DFT results

Formula & Space group & System & Functional & Result \\
\hline
BaCu2Te2 & Pnma & - & HSE06 & calculated band gap 1.23 eV \\
Na2MgCdF6 & P2_1/c & - & r²SCAN & distance to the next valence band 0.00 eV \\
HoAu4 & I4/m & - & r²SCAN & states at Fermi level with spin-orbit coupling 0.29 per eV per atom \\
Ba2MgGa4Al3 & P-4m2 & - & r²SCAN & colour CIELAB (L*) 80; colour CIELAB (a*) 0.00; colour CIELAB (b*) -2; colour CIELAB (C*) 2 \\
V6O7F5 & P1 & - & HSE06 & sizes of the largest moments within atomic spheres (V) 1.58 μB \\
Rb3KCdCl6 & R-3c & - & r2SCAN+rVV10 shifted to the HSE06 gap & onset of direct absorption at 1 per μm 5.80 eV; calculated onset above band gap 0.26 eV; onset of direct absorption at 10 per μm 6.23 eV; direct absorption at 589 nm 0.00 per μm; efficiency of an ideal solar cell 0.5 μm thick by direct absorption 0.0 % \\
FeIr3Al4 & P4/mmm & 193Ir Mössbauer parameters & r²SCAN & mean isomer shift against Ir metal -0.35 mm/s \\
RbTlWCl6 & P-31c & - & r2SCAN+U+rVV10 & formation energy -1.33 eV per atom \\
SrAl2Se4 & Cccm & - & r2SCAN+SOC & valence spin splitting 0.00 meV; valence spin splitting coefficient α 0.00 eV Å; conduction spin splitting 0.00 meV; conduction spin splitting coefficient α 0.00 eV Å \\
KV2SbO8 & Pnma & - & r²SCAN & shear modulus 26.1 GPa; Young's modulus 63.4 GPa; Poisson ratio 0.21; density 3.68 g/cm³; hydrostatic bulk modulus 32.1 GPa; universal anisotropy index 2.2 \\
Ba6Ag3Zn & P2_1/m & - & r²SCAN & net magnetic moment 0.02 μB per atom \\
Y6Bi2AsTe3 & C2/m & - & r2SCAN+rVV10 & mean Bader basin volume (Y) 17.1 Å³; mean Bader basin volume (Bi) 42.6 Å³; mean Bader basin volume (As) 35.5 Å³; mean Bader basin volume (Te) 41.7 Å³ \\
EuNpO4 & C2/c & - & r2SCAN+U & nearest neighbours (Np–O) 2.00 Å; nearest neighbours (Eu–O) 2.36 Å \\
C10H10Cl2N6O2Zn & P2_1/m & - & r2SCAN+rVV10 & formation energy -0.31 eV per atom \\
MnV(P2O7)2 & P1 & - & r2SCAN+U shifted to the HSE06 gap & refractive index at long wavelengths 1.98; electronic permittivity 3.94; refractive index at 589 nm 2.46; birefringence at long wavelengths 0.146; birefringence at 589 nm 0.890; onset of direct absorption at 1 per μm 1.87 eV \\
Sr3AuSn3 & C2/m & - & r²SCAN & resistivity times mean free path along worst axis 89.4 ×10⁻¹⁶ Ω m² \\
YBiPdSe3 & Cmcm & - & r2SCAN+rVV10 & calculated band gap 0.00 eV \\
Sr3ScRhO6 & R-3c & - & r²SCAN & electron density of states mass 14 m_e; effective density of conduction states at 300 K 1.3e+21 per cm³; distance to the next conduction band 0.00 eV; hole mass 2.7 m_e; hole density of states mass 2.9 m_e; effective density of valence states at 300 K 1.2e+20 per cm³ \\
SrYAuSe3 & Cmcm & - & r2SCAN+rVV10 & formation energy -1.69 eV per atom \\
Cs5PtBi2 & R-3m & - & r2SCAN+rVV10 & states at the Fermi level per eV per atom of its element (Pt 5d) 1.00; states at the Fermi level per eV per atom of its element (Bi 6s) 0.004; states at the Fermi level per eV per atom of its element (Bi 6p) 1.09 \\
ordered BaTe0.5S0.5 & Pmmn & - & r2SCAN+SOC & valence spin splitting 0.00 meV; valence spin splitting coefficient α 0.00 eV Å; conduction spin splitting 0.00 meV; conduction spin splitting coefficient α 0.00 eV Å \\
CdNi2F6 & P4_2/mnm & - & r2SCAN+U & electrons per atom (filled shells, Cd 4d) 9.9; band centre from the valence band top (filled shells, Cd 4d) -5.37 eV; electrons per atom (filled shells, Ni 3d) 8.1; band centre from the valence band top (filled shells, Ni 3d) -1.57 eV; electrons per atom (filled shells, F 2p) 5.8; band centre from the valence band top (filled shells, F 2p) -2.90 eV \\
Ba4In3Ge & Pmm2 & - & r²SCAN & shear modulus 14.4 GPa; Young's modulus 36.3 GPa; Poisson ratio 0.26; density 5.06 g/cm³; hydrostatic bulk modulus 25.2 GPa; universal anisotropy index 0.42 \\
ScMgHfZr3 & P2_1/m & - & r²SCAN & calculated band gap 0.00 eV \\